DFT results

Ga vacancy-H complex in the near-interface region of Si3N4 on polar faces of Al0.25Ga0.75N, Al0.25Ga0.75N side of interface 1 with Si3N4 (Al0.25Ga0.75N(0001), metal polarity), distance 3.2 Å / r²SCAN (remark: one site in one model; a broken-symmetry spin state; not checked against measurements) / binding energy of H relative to a free H atom (positive if bound), charge state +1 before and after binding 3.72 eV
B3-type GaN with cation-site occupancies of 16.7% Li and 16.7% Ta, σ = 0, single SQS configuration, Ga32Li8Ta8N48 / r2SCAN+rVV10 / average AIM (Bader) charge of Ga 1.63 e / average AIM (Bader) charge of Ta 2.48 e / average AIM (Bader) charge of Li 0.88 e / average AIM (Bader) charge of N -1.65 e
nonpolar layered hexagonal AlN with its layers kept flat and 16.7% of its cation sites taken by Y in unbroken chains along c, Al40Y8N48 cell at its equilibrium lattice parameters / r2SCAN+rVV10 / effective coordination number of Al 4.0 / mean bond length around Al 1.944 Å / effective coordination number of Y 4.9 / mean bond length around Y 2.216 Å / effective coordination number of N 3.9 / mean bond length around N 1.972 Å
elementary step SiH2I2* → SiHI2* + H* on Mo3Si(110) (Si termination) with N(CH3)2 pre-adsorbed at 3.7 per nm², periodic surface cell of 1.35 square nanometres / harmonic transition-state theory on optB88-vdW//rev-vdW-DF2 (remark: the same calculation in rev-vdW-DF2 missed its lab check on clean surfaces' barriers; the layer rearranges into a higher form than its reference, and a lower one may exist; the search may have missed a lower arrangement of the layer) / log10(k1/s⁻¹), forward step, T = 200 °C 10.1 / log10(k1/s⁻¹), forward step, T = 300 °C 10.7 / log10(k1/s⁻¹), forward step, T = 400 °C 11.0 / common logarithm of the rate constant of the back reaction in s⁻¹ per site, at 300 °C and unit coverages 10.2
Ge dangling bond with three Ge back-bonds in the near-interface region of Ge(001) covered by GeO2, 0.9 Å into the Ge from interface 1, total charge 0, reaction: Ge• + HCl → Ge-Cl + H / LC-ωPBE (remark: one path at one site in one model; an end point may not be fully relaxed; may include a change elsewhere in the stack; not checked against measurements) / forward activation energy 1.52 eV / reverse activation energy 0.59 eV / reaction energy (negative = exothermic) 0.92 eV
AbBcA BaCcB-stacked bilayer Al2Te3 (α-In2Se3 structure) with the tetrahedral sides facing outward, stacking order: bottom → top, anions: uppercase / HSE06 on r2SCAN+rVV10 geometries (remark: not checked against measurements) / valence band maximum at 0.30 of the way from Γ to M relative to the upper vacuum level -4.539 eV / contribution of layer 1 from the bottom to the valence band maximum 65 % / contribution of layer 2 from the bottom to the valence band maximum 35 % / CB minimum w.r.t. the vacuum above the top surface (k at 0.91 of Γ→M) -3.187 eV / share of the CBM partial charge density in layer 1 from the bottom 32 % / share of the CBM partial charge density in layer 2 from the bottom 68 %
zircon (ZrSiO4), nearest-neighbor Al_Si–H_i pair, charge +1, spin 1/2, about C1 symmetry, nucleus: Al with 4 O at 1.68 to 1.81 Å, part of the defect, 1.81 Å from the atom with the most spin / HSE (remark: the isotropic part lacks core polarization) / ²⁷Al isotropic hyperfine coupling constant -21.1 MHz / axial part b of the aluminum-27 hyperfine interaction (A∥ = A_iso + 2b) 1.48 MHz
hydroxylated (0001) surface of α-Al2O3 with a bridging OH density of 15.3 nm⁻², reaction O-H* + VO(OiPr)3 → O-VO(OiPr)2* + iPrOH (first ligand exchange), 1.37 nm² simulation cell / RPBE//r2SCAN+rVV10 (remark: not checked against measurements) / ΔE_ads before reaction (negative if bound) 0.62 eV / overall reaction energy, from separated reactants to separated products 0.46 eV / reaction energy ΔE, separated reactants → separated products, at the most favorable site found 0.27 eV / E_rxn with the gaseous product still adsorbed, relative to the separated reactants 1.38 eV / product desorption energy -0.92 eV
C (space group Fd-3m), Mg on C's site next to N on C's site, charge -1, atom: Mg with 1 N at 1.81 Å and 13 C at 1.83 to 2.58 Å, part of the defect / r2SCAN ΔSCF (remark: such values missed their lab check, which had only other elements; one k-point can split like atoms by about 0.3 eV; the frozen core may make Mg's shifts 10 to 20% too large) / Mg 2p core-level binding energy shift relative to substitutional Mg on the C site in charge state -2 1.60 eV / initial-state contribution to the Mg 2p core-level shift relative to substitutional Mg on the C site in charge state -2 1.46 eV / Mg 2p XPS shift due to final-state effects (referenced to magnesium substituting for carbon in the -2 charge state) 0.14 eV
iridium (space group Fm-3m), kink in a densely packed, square-faceted step of type A on the (111) facet, unreconstructed vicinal (15 13 23) surface, kink spacing 12.2 Å, terrace width 8.9 Å, averaged over Ir atoms with coordination number 7 (cutoff 3.25 Å) / GGA-PBEsol / atomic shift from the bulk-truncated position perpendicular to the vicinal plane (positive toward the vacuum) -0.15 Å / average change from bulk in the lengths of bonds to neighboring atoms -2.3 % / occupied d-band center relative to the Fermi level -2.88 eV
non-crystalline In–Ga–Zn oxide with [In]:[Ga]:[Zn] = 3:2:1, O atom (bonded to 2 In and 1 Ga; 2.43 Å from the defect) at an O vacancy holding two H (charge 0; as two H on metals; the missing O was bonded to 3 In and 1 Ga; nearest metals In at 2.1 Å, Ga at 2.2 Å, In at 2.4 Å, In at 2.4 Å and Ga at 3.7 Å) / HSE06 on r2SCAN geometries (remark: such values missed their lab check; a learned potential made the glass) / NQCC C_Q for ¹⁷O 5.15 MHz
Al on a Hf site at the (101) twin boundary of monoclinic HfO2, substituting on the most open Hf site, charge -1, one solute atom per 0.82 nm² / r²SCAN (remark: not checked against measurements; no finite-size charge correction) / ΔE_seg from a substitutional site in bulk HfO2 (negative = attractive) -0.44 eV
initially bare Au(100), after adsorbing 3.0 I per nm², removal of one surface atom as AuI3(g), 1.34 nm² cell / rev-vdW-DF2//r2SCAN+rVV10 (remark: not checked against measurements; an upper bound) / lowest-energy removal cost among the sites examined, any ligands taken off the surface 4.77 eV
m-zirconia, nearest-neighbor Mg_Zr–Si_Zr pair, charge -1, spin 1/2, about C1 symmetry, nucleus: O with 3 Zr at 2.09 to 2.17 Å, 2.71 Å from the atom with the most spin / PBEsol on HSE06 geometries (remark: this charge is never the stable one) / ¹⁷O Fermi contact term -6.19 MHz / ¹⁷O anisotropic HFCC A_aniso (A∥ = A_iso + 2A_aniso) -9.99 MHz / ¹⁷O quadrupole coupling constant 1.08 MHz / atomic spin population (Voronoi partitioning) 0.064 electrons
ordered Mg0.25Zn0.75Se (space group P-43m), point defect Cu_Zn, alloy with ordered site occupancies / r2SCAN with HSE06 band edges (remark: this method missed its lab check) / highest stable defect charge state 1 e / lowest stable charge state -1 e
niobium trialuminide (space group I4/mmm), D0₂₂ structure, uniaxial strain normal to (001), lateral dimensions fixed / r²SCAN (remark: past the first instability in r2SCAN) / stiffness of the softest long-wavelength acoustic mode at a tensile strain of 18% 29.5 GPa / stiffness of the softest long-wavelength acoustic mode at a tensile strain of 21% -84.6 GPa
AlH3(N(CH3)3) adsorbed on Al-terminated Al3Ti(110) precovered with 3.6 N(CH3)2 per nm², 1.4 nm² cell / r2SCAN+rVV10//rev-vdW-DF2 (remark: the same calculation in rev-vdW-DF2 missed its lab check on clean surfaces; an adsorbed state may be short-lived; it may split as it lands) / binding energy to the surface (negative if bound) -0.53 eV
Si,Ce-codoped polar orthorhombic ZrO2 (Pca2₁) with 3.12% Si and 3.12% Ce on the cation sites, σ = 0, single SQS configuration, Zr30SiCeO64 / r2SCAN+rVV10 (remark: not checked against measurements) / tr(ε∞)/3 5.07
aluminum arsenide (space group F-43m), Be substituting for Al at the As core of a 90° Shockley partial, Burgers vector 1/6⟨112⟩, line along ⟨110⟩, glide plane (111), core structure: glide set, with the double-period reconstruction, one defect per 16.1 Å of line / HSE06 on r2SCAN geometries (remark: not checked against measurements) / thermodynamically stable defect charge state at the core, midgap Fermi level -1 e / ground-state charge of the defect in bulk material away from the dislocation, EF at the middle of the band gap -1 e
hafnium silicate (space group I41/amd), nearest-neighbor F_O–Si_Hf pair, charge +2, spin 1/2, about C1 symmetry, nucleus: Si with 4 O at 1.57 to 1.67 Å, 1.67 Å from the atom with the most spin / PBEsol on HSE06 geometries / atomic spin population (Voronoi partitioning) -0.011 electrons
CH3CC* → CH2CC* + H* on Al/Cu-terminated θ-CuAl2(101) / optB88-vdW//rev-vdW-DF2 (remark: the same calculation in rev-vdW-DF2 missed its lab check) / forward activation barrier from the adsorbed reactant 1.23 eV
dissociation step *CHCHCH → *C2H2 + *CH on the (110) facet of CoSi2 terminated by both Co and Si / r2SCAN+rVV10//rev-vdW-DF2 (remark: not checked against measurements) / reaction energy relative to isolated adsorbed species, without coadsorbate interactions 0.64 eV
O-deficient site (V_O) with added F close to the a-La2O3/a-SiO2 interface, at a depth of 0.3 Å in amorphous SiO2 from interface 1 / r²SCAN (remark: one site in one model; a metastable level in HSE06; includes a wider rearrangement of the stack; its depth differs with its charge; the same calculation in HSE06 missed its lab check) / E(0/-1) − EV, with EV of amorphous La2O3 2.19 eV
a Si dangling bond (backed by three O) with added F near the interface of SiO2 on Si(001) (model 2), 2.6 Å into the amorphous SiO2 from interface 1 / HSE (remark: one site in one model; the site was built around H, so may be tight; a lower structure may be missing; not checked against measurements) / energy of the passivation reaction with respect to free F2 molecules, for a Fermi level at the center of the Si bandgap (negative values exothermic) -6.19 eV / E(products) − E(reactants) for passivation by HF yielding 1/2 H2, with εF at silicon midgap -3.29 eV